Simulation summary

At the r2SCAN level, a (10-10) slab of TiPdIn (roughly 8 angstroms thick) shows a work function of 4.80 eV.